Calculations on Ba2PdPoO6 in Fm-3m with DFT-r2SCAN yield a mean net atomic charge of Ba from Bader analysis of 1.60 e, a mean net atomic charge of Pd from Bader analysis of 1.43 e, a mean net atomic charge of Po from Bader analysis of 2.53 e and a mean net atomic charge of O from Bader analysis of -1.19 e.

With DFT-r2SCAN, we obtain for N$_{2}$ScTi in R$\bar{3}$m, rhombohedral a reflectance (λ = 450 nm) of 19 %, a reflectance (λ = 550 nm) of 19 %, a reflectance (λ = 633 nm) of 25 % and a reflectance (λ = 650 nm) of 35 %.

With DFT-r2SCAN, we obtain for Ba2Sr2Pt in P4/mmm a N(E$_{F}$) with SOC of 0.74 per eV per atom.

Calculations on YAu3Zn9 in C2/m with DFT-r2SCAN yield a real part ε$_{1}$ of the complex permittivity for 633 nm light of -13 and an imaginary dielectric function ε$_{2}$(633 nm) of 13.